First-principles data

Q: What does the study of a defect in HSE06 (on r2SCAN's structures) give for a chlorine substitutional on oxygen in triclinic Zr₃HfO₈ (No. 1)?
A: The donor ionisation energy EC − ED calculated with HSE06 is 0.53 eV, the EA − E_VBM of the defect (HSE06) is 5.07 eV and the deepest defect transition level measured from the nearer of the VBM and CBM (HSE06) is 0.53 eV.

Task: estimate the a hydrogen-like model (on r2SCAN+rVV10's band mass) result for antisite tellurium on the antimony sublattice in cubic RhSbTe (No. 198) (remark: a hydrogen-like estimate).
Answer: donor ionisation energy EC − ED calculated with HSE06 0.03 eV and deepest defect transition level measured from the nearer of the VBM and CBM (HSE06) 0.03 eV

Task: estimate the the study of a defect in HSE06 (with r2SCAN+rVV10's lattice and size correction) result for the lithium interstitial in rhombohedral PN₅S₃F₂ (No. 160).
Answer: donor ionisation energy EC − ED calculated with HSE06 1.41 eV, EA − E_VBM of the defect (HSE06) 3.23 eV and deepest defect transition level measured from the nearer of the VBM and CBM (HSE06) 1.41 eV

Q: What does the study of a defect in HSE06 (with r2SCAN's lattice and size correction) give for a phosphorus substitutional on silicon in wollastonite (CaSiO₃) (No. 2)?
A: The donor ionisation energy EC − ED calculated with HSE06 is 1.62 eV, the EA − E_VBM of the defect (HSE06) is 5.06 eV and the deepest defect transition level measured from the nearer of the VBM and CBM (HSE06) is 1.62 eV.

Task: estimate the the study of a defect in HSE06 (with r2SCAN's lattice and size correction) result for a gallium substitutional on tin in trigonal SnDySbO₆ (No. 149) (remark: 4f levels left out).
Answer: donor ionisation energy EC − ED calculated with HSE06 4.15 eV, EA − E_VBM of the defect (HSE06) 1.05 eV and deepest defect transition level measured from the nearer of the VBM and CBM (HSE06) 1.05 eV

Q: What does the study of a defect in HSE06 (on r2SCAN's structures) give for interstitial niobium in tetragonal NbPrNaKO₅ (No. 129) (remark: 4f levels left out)?
A: The donor ionisation energy EC − ED calculated with HSE06 is 0.35 eV, the EA − E_VBM of the defect (HSE06) is 4.64 eV and the deepest defect transition level measured from the nearer of the VBM and CBM (HSE06) is 2.11 eV.

Q: What does the study of a defect in HSE06 (with r2SCAN's lattice and size correction) give for a praseodymium substitutional on barium in monoclinic V₄Ba₃O₁₃ (No. 15)?
A: The donor ionisation energy EC − ED calculated with HSE06 is 1.03 eV and the deepest defect transition level measured from the nearer of the VBM and CBM (HSE06) is 1.03 eV.

Task: estimate the a hydrogen-like model (on r2SCAN+rVV10's band mass) result for In on Ge's site in Bi4GeS7 (P-3m1) (remark: a hydrogen-like estimate).
Answer: donor ionisation energy EC − ED calculated with HSE06 0.00 eV and deepest defect transition level measured from the nearer of the VBM and CBM (HSE06) 0.00 eV

Task: estimate the a hydrogen-like model (on r2SCAN+rVV10's band mass) result for the hydrogen interstitial in orthorhombic SnCdAsP (No. 24) (remark: a hydrogen-like estimate).
Answer: donor ionisation energy EC − ED calculated with HSE06 0.00 eV and deepest defect transition level measured from the nearer of the VBM and CBM (HSE06) 0.00 eV

Q: What does a hydrogen-like model (on r2SCAN+rVV10's band mass) give for the hydrogen interstitial in tetragonal Cd₂Hg₂MgSe₅ (No. 119) (remark: a hydrogen-like estimate)?
A: The donor ionisation energy EC − ED calculated with HSE06 is 0.01 eV and the deepest defect transition level measured from the nearer of the VBM and CBM (HSE06) is 0.01 eV.

Task: estimate the the study of a defect in HSE06 (in r2SCAN+rVV10's lattice) result for interstitial fluorine in orthorhombic InF (No. 57).
Answer: donor ionisation energy EC − ED calculated with HSE06 0.57 eV, EA − E_VBM of the defect (HSE06) 0.33 eV and deepest defect transition level measured from the nearer of the VBM and CBM (HSE06) 0.33 eV

Q: What does the study of a defect in HSE06 (with r2SCAN+rVV10's lattice and size correction) give for a nitrogen substitutional on sulfur in orthorhombic CdMg₂SeS₂ (No. 36)?
A: The donor ionisation energy EC − ED calculated with HSE06 is 2.57 eV, the EA − E_VBM of the defect (HSE06) is 0.88 eV and the deepest defect transition level measured from the nearer of the VBM and CBM (HSE06) is 0.88 eV.